Relaxed structures from a DFT study of Y on Ge's site in Ge4SeS3 (P-1)

They can include metastable forms and reference structures, such as a clean host or a free molecule. Learned potentials proposed many of the starting structures, and made any amorphous part.

A periodic cell (Ge31S24Se8Y, charge +1), relaxed in r2SCAN+rVV10 with forces of up to 0.12 eV/Å left:
64
Lattice="2.3529 -11.3034 -0.0003 -11.5463 -0.0593 -0.0006 -3.515 2.8268 -10.6645" pbc="T T T"
Ge -1.157 -7.34 -9.499
Ge -6.895 -7.379 -9.421
Ge -10.39 -4.579 -9.443
Ge -8.021 -1.768 -9.431
Ge -11.487 1.044 -9.374
Ge -5.709 1.038 -9.376
Ge -2.199 -1.784 -9.338
Ge -4.506 -4.66 -9.23
S -9.277 -7.827 -9.115
S -3.509 -7.846 -9.112
S -12.736 -5.005 -9.05
S -10.406 -2.154 -9.115
S -4.577 -2.229 -9.071
S -13.868 0.604 -9.059
S -8.09 0.647 -9.082
S -6.953 -4.979 -8.988
Se -0.639 -7.709 -6.971
S -9.939 -4.988 -7.031
S -5.169 0.617 -7.019
S -10.947 0.675 -7.016
Se -6.412 -7.786 -6.933
S -4.002 -5.081 -6.902
Se -7.526 -2.118 -6.931
Se -1.694 -2.077 -6.855
Ge -9.666 -7.407 -6.77
Ge -3.907 -7.473 -6.72
Ge -5.001 -1.788 -6.725
Ge -10.755 -1.705 -6.73
Ge -8.581 1.016 -6.715
Ge -2.82 0.987 -6.698
Ge -7.491 -4.615 -6.635
Y -1.319 -4.859 -6.277
Ge -5.285 -3.922 -4.076
Ge -3.034 -1.11 -4.057
Ge -9.891 -9.543 -3.978
Ge -4.182 -9.52 -3.982
Ge -7.689 -6.794 -3.96
Ge -8.864 -1.078 -3.989
Ge -1.908 -6.793 -3.871
Ge -11.042 -3.889 -3.889
S -2.868 -3.562 -3.794
Se -6.355 -0.734 -3.758
S -7.528 -9.184 -3.66
S -1.785 -9.13 -3.691
Se -10.937 -6.424 -3.728
Se -5.173 -6.423 -3.745
S -8.734 -3.507 -3.697
Se -12.094 -0.768 -3.75
S -5.76 -3.534 -1.687
S -3.458 -0.701 -1.669
S -4.626 -9.17 -1.594
S 1.16 -9.152 -1.599
S -8.07 -6.352 -1.571
S -2.307 -6.331 -1.592
S -0.012 -3.49 -1.614
S -9.253 -0.691 -1.598
Ge -2.416 -3.897 -1.387
Ge -7.007 -9.582 -1.294
Ge -1.227 -9.595 -1.305
Ge -8.137 -3.924 -1.307
Ge -11.621 -1.103 -1.25
Ge -5.825 -1.123 -1.284
Ge -10.434 -6.804 -1.185
Ge -4.709 -6.758 -1.243

A periodic cell (Ge31S24Se8Y, charge +1), relaxed in r2SCAN+rVV10 with forces of up to 0.22 eV/Å left:
64
Lattice="2.3529 -11.3034 -0.0003 -11.5463 -0.0593 -0.0006 -3.515 2.8268 -10.6645" pbc="T T T"
Y -12.3 -7.69 -9.749
Ge -6.93 -7.368 -9.465
Ge -2.342 -1.679 -9.476
Ge -4.519 -4.605 -9.385
Ge -8.037 -1.762 -9.409
Ge -10.228 -4.566 -9.348
Ge -5.741 0.973 -9.344
Ge -11.53 1.055 -9.311
S -3.437 -7.945 -9.156
S -12.583 -5.005 -9.156
S -6.916 -4.986 -9.073
S -10.398 -2.166 -9.087
S -4.663 -2.188 -9.083
S -8.136 0.632 -9.069
S -9.39 -7.829 -9.038
S -13.952 0.778 -9.042
S -3.939 -5.052 -7.065
Se -6.383 -7.775 -6.992
S -9.754 -5 -6.966
Se -1.797 -2.067 -7.005
S -10.994 0.648 -6.98
S -5.218 0.629 -6.964
Se -0.653 -7.701 -6.867
Se -7.53 -2.145 -6.915
Ge -3.812 -7.463 -6.815
Ge -1.575 -4.624 -6.804
Ge -7.373 -4.666 -6.684
Ge -10.838 -1.76 -6.735
Ge -5.016 -1.772 -6.688
Ge -8.612 1.019 -6.716
Ge -9.694 -7.387 -6.616
Ge -2.874 1.083 -6.62
Ge -8.803 -1.187 -4.068
Ge -4.092 -9.532 -3.963
Ge -11.059 -3.954 -3.978
Ge -5.31 -3.884 -3.996
Ge -3.127 -1.112 -3.979
Ge -9.925 -9.521 -3.873
Ge -1.895 -6.759 -3.898
Ge -7.678 -6.728 -3.946
Se -5.164 -6.401 -3.759
Se -12.136 -0.761 -3.765
S -7.532 -9.162 -3.667
S -8.691 -3.572 -3.67
S -2.942 -3.505 -3.689
Se -6.32 -0.756 -3.741
S -1.743 -9.156 -3.557
Se -10.928 -6.45 -3.614
S -9.243 -0.723 -1.66
S -4.653 -9.178 -1.579
S -8.014 -6.356 -1.559
S -2.318 -6.301 -1.551
S -5.774 -3.541 -1.61
S -0.039 -3.46 -1.585
S -3.464 -0.723 -1.592
S 1.235 -9.207 -1.456
Ge -6.967 -9.606 -1.422
Ge -11.622 -1.177 -1.381
Ge -8.152 -3.929 -1.299
Ge -2.468 -3.879 -1.31
Ge -1.196 -9.642 -1.181
Ge -4.7 -6.714 -1.245
Ge -5.851 -1.141 -1.243
Ge -10.349 -6.81 -1.102

A periodic cell (Ge31S24Se8Y, charge +1), relaxed in r2SCAN+rVV10 with forces of up to 0.18 eV/Å left:
64
Lattice="2.3529 -11.3034 -0.0003 -11.5463 -0.0593 -0.0006 -3.515 2.8268 -10.6645" pbc="T T T"
Ge -1.127 -7.304 -9.569
Ge -5.785 1.06 -9.49
Ge -10.299 -4.602 -9.364
Ge -13.754 -1.827 -9.422
Ge -8.059 -1.779 -9.438
Ge -11.459 0.985 -9.371
Ge -6.892 -7.406 -9.307
Ge -4.557 -4.576 -9.26
S -3.528 -7.778 -9.223
S -9.194 -7.854 -9.103
S -12.704 -4.983 -9.08
S -10.424 -2.195 -9.077
S -4.616 -2.226 -9.103
S -13.853 0.596 -9.101
S -8.142 0.646 -9.095
S -6.942 -4.989 -8.994
S -5.197 0.678 -7.112
Se -0.607 -7.76 -7.044
S -9.822 -5.012 -6.996
S -3.99 -5.014 -7.01
S -10.954 0.622 -6.999
Se -6.356 -7.807 -6.922
Se -7.551 -2.111 -6.937
Se -1.763 -2.107 -6.91
Ge -3.829 -7.431 -6.804
Ge -2.82 1.027 -6.754
Ge -9.669 -7.418 -6.708
Ge -1.586 -4.623 -6.701
Ge -10.804 -1.774 -6.693
Ge -5.048 -1.701 -6.711
Ge -8.579 0.944 -6.711
Ge -7.47 -4.618 -6.601
Ge -4.055 -9.566 -4.066
Ge -1.84 -6.83 -4.05
Ge -11.101 -3.879 -3.987
Ge -5.255 -3.898 -3.971
Ge -8.884 -1.113 -3.974
Ge -9.926 -9.508 -3.862
Ge -7.659 -6.804 -3.937
Ge -3.117 -1.122 -3.862
Se -10.905 -6.403 -3.786
Se -5.135 -6.423 -3.775
Se -6.365 -0.775 -3.774
S -1.698 -9.212 -3.718
S -8.724 -3.516 -3.689
Se -12.163 -0.734 -3.696
S -7.511 -9.193 -3.596
S -2.889 -3.551 -3.607
S -4.456 -9.205 -1.649
S -2.22 -6.489 -1.619
S -8.032 -6.332 -1.588
S -5.799 -3.571 -1.618
S 0.008 -3.493 -1.593
S -9.249 -0.722 -1.582
S 1.153 -9.04 -1.514
S -3.563 -0.734 -1.509
Ge -6.93 -9.639 -1.262
Ge -4.624 -6.788 -1.307
Ge -10.408 -6.71 -1.269
Ge -2.335 -3.96 -1.267
Ge -8.178 -3.928 -1.332
Ge -5.91 -1.182 -1.262
Ge -11.629 -1.138 -1.232
Y -1.542 -9.345 -0.976

A periodic cell (Ge71S54Se18Y, charge +1), relaxed in r2SCAN+rVV10:
144
Lattice="6.8548 8.5378 -10.6638 6.9353 8.5062 10.6651 10.3842 -8.4173 -10.6642" pbc="T T T"
Ge 14.553 1.174 -17.395
Ge 14.34 -0.96 -14.714
Ge 16.552 1.779 -14.708
Ge 13.121 4.709 -14.629
Ge 18.858 4.78 -14.643
S 16.684 -0.595 -14.361
Se 13.265 2.178 -14.42
S 15.498 5.039 -14.293
S 21.227 5.151 -14.341
S 13.927 -0.63 -12.285
S 16.146 2.11 -12.275
S 10.337 2.221 -12.25
S 12.609 5.028 -12.265
S 18.391 5.088 -12.258
S 11.489 -3.454 -12.249
Ge 13.75 1.783 -11.953
Ge 10.221 4.64 -11.984
Ge 11.445 -1.064 -11.927
Ge 16.047 4.636 -11.936
Ge 12.536 7.442 -11.933
Ge 18.303 7.512 -11.908
Ge 10.483 -7.339 -9.434
Ge 12.829 -4.567 -9.377
Ge 9.302 -1.664 -9.441
Ge 11.634 1.148 -9.351
Ge 8.147 3.973 -9.415
Ge 13.892 4 -9.413
Ge 19.727 4.025 -9.437
Ge 10.459 6.776 -9.361
Ge 16.212 6.825 -9.38
Ge 22.015 6.852 -9.37
Ge 15.035 -1.643 -9.288
Ge 17.381 1.207 -9.256
S 10.436 -4.917 -9.088
S 12.737 -2.101 -9.096
S 9.248 0.744 -9.07
S 11.523 3.563 -9.072
S 17.316 3.555 -9.097
S 8.074 6.384 -9.077
S 13.832 6.416 -9.073
S 19.623 6.438 -9.089
S 10.336 9.198 -9.082
S 16.122 9.237 -9.105
S 21.898 9.272 -9.091
S 14.997 0.783 -9
S 7.566 -4.962 -7.024
Se 9.8 -2.085 -6.961
S 6.371 0.695 -7.021
S 12.125 0.728 -6.978
S 5.214 6.346 -7.006
S 10.982 6.375 -6.997
S 16.762 6.392 -7.03
Se 8.611 3.573 -6.923
Se 14.373 3.634 -6.916
Se 7.436 9.221 -6.941
Se 13.202 9.274 -6.95
Se 18.983 9.285 -6.948
Ge 9.938 -4.616 -6.722
Ge 6.49 -1.709 -6.748
Ge 12.289 -1.677 -6.693
Ge 8.743 1.048 -6.696
Ge 5.361 3.947 -6.711
Ge 11.114 3.976 -6.7
Ge 16.886 4.006 -6.698
Ge 7.591 6.693 -6.701
Ge 13.349 6.744 -6.699
Ge 19.136 6.76 -6.724
Ge 9.941 9.602 -6.707
Ge 15.705 9.694 -6.743
Ge 14.471 1.123 -6.604
Ge 8.479 -1.088 -3.951
Ge 5.059 1.823 -3.983
Ge 10.8 1.897 -3.961
Ge 16.578 1.921 -3.957
Ge 13.035 4.668 -3.951
Ge 18.82 4.671 -3.966
Ge 15.477 7.564 -3.95
Ge 11.908 10.298 -3.96
Ge 14.263 13.212 -3.979
Ge 14.22 -0.984 -3.941
Ge 7.237 4.632 -3.876
Ge 9.623 7.578 -3.881
Ge 17.688 10.293 -3.947
Se 5.204 -0.705 -3.761
Se 16.729 -0.604 -3.755
Se 4.011 4.932 -3.761
Se 8.656 10.675 -3.762
Se 14.418 10.69 -3.753
Se 10.971 -0.637 -3.736
S 7.419 2.205 -3.653
S 13.176 2.259 -3.665
S 18.95 2.267 -3.68
Se 9.747 5.046 -3.692
Se 15.555 5.04 -3.733
S 16.634 13.559 -3.682
S 12.025 7.901 -3.648
S 17.861 7.894 -3.618
S 2.28 -0.677 -1.612
S 8.057 -0.66 -1.592
S 13.822 -0.585 -1.582
S 4.539 2.112 -1.614
S 10.326 2.202 -1.589
S 16.095 2.234 -1.593
S 12.646 5.062 -1.582
S 14.96 7.886 -1.594
S 11.521 10.743 -1.598
S 13.771 13.539 -1.614
S 6.783 4.993 -1.521
S 9.161 7.951 -1.525
Ge 2.159 1.734 -1.329
Ge 7.94 1.772 -1.306
Ge 13.707 1.838 -1.307
Ge 4.449 4.511 -1.262
Ge 12.562 7.49 -1.301
Ge 9.153 10.338 -1.263
Ge 14.895 10.305 -1.261
Ge 11.391 13.154 -1.323
Ge 13.699 15.949 -1.269
Ge 10.271 4.62 -1.233
Ge 16.035 4.646 -1.246
Y 6.491 7.668 -0.973
Ge 10.441 6.875 1.118
Ge 5.845 1.098 1.223
Ge 11.649 1.139 1.227
Ge 8.127 3.945 1.187
Ge 13.979 3.958 1.279
Ge 12.812 9.645 1.282
S 8.017 6.425 1.435
S 5.766 3.526 1.573
S 11.591 3.555 1.563
S 13.875 6.388 1.554
S 10.41 9.264 1.573
S 12.703 12.057 1.582
S 8.692 3.557 3.564
Se 10.914 6.419 3.63
S 2.952 3.471 3.655
S 7.555 9.173 3.655
Se 9.784 12.061 3.723
Se 5.19 6.367 3.752
Ge 7.711 6.755 3.848
Ge 11.057 3.902 3.913
Ge 9.96 9.543 3.949
Ge 5.321 3.806 3.951
Ge 9.635 7.419 6.689

A periodic cell (Ge31S24Se8Y, charge +1), relaxed in HSE06:
64
Lattice="2.3529 -11.3034 -0.0003 -11.5463 -0.0593 -0.0006 -3.515 2.8268 -10.6645" pbc="T T T"
Ge -1.134 -7.3 -9.547
Ge -5.794 1.063 -9.477
Ge -10.31 -4.596 -9.364
Ge -13.762 -1.818 -9.42
Ge -8.077 -1.775 -9.429
Ge -11.463 0.984 -9.376
Ge -6.903 -7.384 -9.301
Ge -4.584 -4.573 -9.257
S -3.533 -7.774 -9.228
S -9.192 -7.855 -9.102
S -12.71 -4.979 -9.079
S -10.436 -2.194 -9.07
S -4.62 -2.235 -9.099
S -13.856 0.602 -9.097
S -8.149 0.647 -9.091
S -6.961 -4.973 -8.99
S -5.199 0.676 -7.118
Se -0.617 -7.758 -7.034
S -9.827 -5.008 -7.004
S -3.994 -5.011 -7.027
S -10.958 0.623 -7.014
Se -6.365 -7.802 -6.926
Se -7.565 -2.106 -6.934
Se -1.778 -2.103 -6.915
Ge -3.845 -7.417 -6.816
Ge -2.828 1.025 -6.758
Ge -9.673 -7.407 -6.712
Ge -1.597 -4.621 -6.711
Ge -10.818 -1.769 -6.695
Ge -5.058 -1.703 -6.712
Ge -8.59 0.949 -6.719
Ge -7.482 -4.615 -6.606
Ge -4.039 -9.562 -4.052
Ge -1.833 -6.838 -4.04
Ge -11.092 -3.885 -3.979
Ge -5.248 -3.898 -3.961
Ge -8.869 -1.122 -3.969
Ge -7.646 -6.813 -3.937
Ge -9.913 -9.511 -3.845
Se -10.897 -6.41 -3.781
Se -5.124 -6.426 -3.782
Ge -3.106 -1.126 -3.849
Se -6.352 -0.774 -3.769
S -1.69 -9.212 -3.71
S -8.723 -3.52 -3.68
Se -12.152 -0.738 -3.695
S -7.501 -9.197 -3.591
S -2.886 -3.553 -3.604
S -4.449 -9.21 -1.65
S -2.213 -6.493 -1.62
S -8.029 -6.331 -1.598
S -5.797 -3.573 -1.62
S 0.01 -3.495 -1.597
S -9.243 -0.721 -1.589
S 1.161 -9.048 -1.506
S -3.552 -0.73 -1.502
Ge -6.926 -9.639 -1.266
Ge -4.607 -6.8 -1.319
Ge -10.396 -6.724 -1.274
Ge -2.332 -3.964 -1.273
Ge -8.17 -3.933 -1.336
Ge -5.89 -1.185 -1.268
Ge -11.617 -1.141 -1.239
Y -1.518 -9.361 -1.008

A periodic cell (Ge31S24Se8Y, net moment 1 μB), relaxed in HSE06:
64
Lattice="2.3529 -11.3034 -0.0003 -11.5463 -0.0593 -0.0006 -3.515 2.8268 -10.6645" pbc="T T T"
Ge -1.109 -7.287 -9.55
Ge -5.785 1.067 -9.468
Ge -10.292 -4.607 -9.368
Ge -8.063 -1.794 -9.418
Ge -2.217 -1.777 -9.414
Ge -11.46 0.994 -9.369
Ge -6.886 -7.35 -9.309
Ge -4.573 -4.582 -9.277
S -3.52 -7.766 -9.231
S -9.186 -7.841 -9.107
S -12.717 -4.971 -9.08
S -10.431 -2.197 -9.074
S -4.626 -2.232 -9.108
S -13.856 0.603 -9.103
S -8.146 0.649 -9.098
S -6.97 -4.956 -8.985
S -5.2 0.652 -7.106
Se -0.62 -7.754 -7.045
S -9.843 -5.003 -6.999
S -4.013 -5.016 -7.038
S -10.958 0.615 -7.006
Se -6.364 -7.794 -6.937
Se -7.576 -2.115 -6.91
Se -1.784 -2.119 -6.902
Ge -3.831 -7.416 -6.813
Ge -2.833 1.023 -6.766
Ge -9.666 -7.399 -6.712
Ge -1.592 -4.645 -6.7
Ge -10.818 -1.79 -6.695
Ge -5.059 -1.738 -6.711
Ge -8.591 0.95 -6.732
Ge -7.475 -4.635 -6.585
Ge -4.037 -9.555 -4.045
Ge -1.84 -6.826 -4.047
Ge -11.101 -3.873 -4
Ge -5.266 -3.881 -3.98
Ge -8.877 -1.121 -3.972
Ge -7.649 -6.794 -3.941
Ge -3.117 -1.137 -3.86
Ge -9.905 -9.504 -3.847
Se -10.902 -6.4 -3.797
Se -5.129 -6.41 -3.787
Se -6.357 -0.769 -3.76
S -1.685 -9.206 -3.724
S -8.72 -3.517 -3.678
Se -12.158 -0.738 -3.688
S -7.5 -9.184 -3.603
S -2.887 -3.554 -3.611
S -4.437 -9.205 -1.642
S -2.204 -6.507 -1.616
S -8.026 -6.334 -1.588
S -5.803 -3.579 -1.621
S 0.001 -3.5 -1.595
S -9.246 -0.722 -1.584
S 1.174 -9.042 -1.509
S -3.561 -0.746 -1.5
Ge -6.92 -9.636 -1.265
Ge -4.61 -6.783 -1.309
Ge -10.4 -6.711 -1.274
Ge -2.344 -3.973 -1.27
Ge -8.178 -3.932 -1.327
Ge -5.898 -1.195 -1.257
Ge -11.626 -1.151 -1.231
Y -1.503 -9.368 -0.995

A periodic cell (Ge31S24Se8Y, charge +1), relaxed in DD-RSH-CAM:
64
Lattice="2.3529 -11.3034 -0.0003 -11.5463 -0.0593 -0.0006 -3.515 2.8268 -10.6645" pbc="T T T"
Ge -1.138 -7.298 -9.562
Ge -5.795 1.063 -9.486
Ge -10.308 -4.598 -9.368
Ge -13.763 -1.819 -9.43
Ge -8.079 -1.775 -9.439
Ge -11.462 0.983 -9.382
Ge -6.905 -7.389 -9.305
Ge -4.58 -4.574 -9.259
S -3.537 -7.773 -9.232
S -9.197 -7.855 -9.103
S -12.71 -4.976 -9.082
S -10.439 -2.194 -9.073
S -4.622 -2.234 -9.101
S -13.857 0.603 -9.102
S -8.151 0.648 -9.095
S -6.961 -4.974 -8.993
S -5.198 0.677 -7.12
Se -0.621 -7.757 -7.037
S -9.828 -5.008 -7.002
S -3.992 -5.01 -7.023
S -10.958 0.623 -7.013
Se -6.368 -7.801 -6.921
Se -7.567 -2.104 -6.935
Se -1.78 -2.101 -6.915
Ge -3.843 -7.419 -6.812
Ge -2.826 1.024 -6.757
Ge -9.673 -7.409 -6.706
Ge -1.594 -4.622 -6.707
Ge -10.816 -1.769 -6.691
Ge -5.056 -1.701 -6.706
Ge -8.588 0.947 -6.715
Ge -7.481 -4.617 -6.601
Ge -4.04 -9.561 -4.057
Ge -1.834 -6.838 -4.045
Ge -11.095 -3.884 -3.982
Ge -5.249 -3.896 -3.964
Ge -8.871 -1.121 -3.974
Ge -7.649 -6.812 -3.942
Ge -3.107 -1.126 -3.853
Ge -9.915 -9.511 -3.848
Se -10.894 -6.412 -3.781
Se -5.123 -6.426 -3.783
Se -6.35 -0.776 -3.769
S -1.689 -9.214 -3.712
S -8.724 -3.52 -3.68
Se -12.148 -0.742 -3.696
S -7.503 -9.196 -3.59
S -2.885 -3.553 -3.603
S -4.447 -9.21 -1.649
S -2.21 -6.494 -1.618
S -8.027 -6.331 -1.595
S -5.796 -3.573 -1.615
S 0.013 -3.497 -1.592
S -9.24 -0.721 -1.586
S 1.159 -9.052 -1.504
S -3.547 -0.727 -1.5
Ge -6.925 -9.638 -1.258
Ge -4.606 -6.799 -1.31
Ge -10.396 -6.725 -1.265
Ge -2.332 -3.963 -1.265
Ge -8.172 -3.93 -1.33
Ge -5.886 -1.182 -1.258
Ge -11.615 -1.142 -1.229
Y -1.52 -9.36 -1.011

A periodic cell (Ge31S24Se8Y, net moment 1 μB), relaxed in DD-RSH-CAM with forces of up to 0.11 eV/Å left:
64
Lattice="2.3529 -11.3034 -0.0003 -11.5463 -0.0593 -0.0006 -3.515 2.8268 -10.6645" pbc="T T T"
Ge -1.125 -7.279 -9.568
Ge -5.79 1.065 -9.479
Ge -10.288 -4.602 -9.372
Ge -13.76 -1.837 -9.421
Ge -8.062 -1.788 -9.428
Ge -11.463 0.991 -9.37
Ge -6.886 -7.359 -9.31
Ge -4.554 -4.588 -9.281
S -3.532 -7.77 -9.232
S -9.19 -7.844 -9.106
S -12.712 -4.963 -9.082
S -10.431 -2.193 -9.079
S -4.625 -2.234 -9.104
S -13.858 0.602 -9.108
S -8.151 0.655 -9.101
S -6.954 -4.957 -8.985
S -5.196 0.665 -7.105
Se -0.621 -7.752 -7.05
S -9.842 -5.005 -6.998
S -4.006 -5.011 -7.028
S -10.953 0.614 -7.003
Se -6.363 -7.803 -6.934
Se -7.577 -2.12 -6.912
Se -1.785 -2.119 -6.898
Ge -3.823 -7.417 -6.807
Ge -2.827 1.024 -6.763
Ge -9.668 -7.402 -6.705
Ge -1.584 -4.644 -6.69
Ge -10.814 -1.792 -6.69
Ge -5.06 -1.724 -6.704
Ge -8.584 0.936 -6.721
Ge -7.474 -4.639 -6.578
Ge -4.046 -9.554 -4.06
Ge -1.835 -6.83 -4.053
Ge -11.104 -3.865 -4.006
Ge -5.266 -3.875 -3.989
Ge -8.882 -1.118 -3.977
Ge -9.924 -9.498 -3.862
Ge -7.654 -6.796 -3.94
Ge -3.115 -1.136 -3.865
Se -10.897 -6.394 -3.802
Se -5.128 -6.406 -3.786
Se -6.354 -0.769 -3.761
S -1.69 -9.215 -3.724
S -8.72 -3.516 -3.683
Se -12.15 -0.735 -3.688
S -7.519 -9.191 -3.594
S -2.886 -3.554 -3.606
S -4.43 -9.205 -1.647
S -2.202 -6.505 -1.619
S -8.026 -6.337 -1.582
S -5.801 -3.583 -1.62
S 0.005 -3.511 -1.59
S -9.248 -0.724 -1.58
S 1.169 -9.046 -1.51
S -3.564 -0.741 -1.5
Ge -6.909 -9.638 -1.257
Ge -4.61 -6.782 -1.304
Ge -10.405 -6.709 -1.269
Ge -2.343 -3.975 -1.259
Ge -8.183 -3.929 -1.323
Ge -11.627 -1.162 -1.223
Ge -5.906 -1.197 -1.247
Y -1.509 -9.356 -1
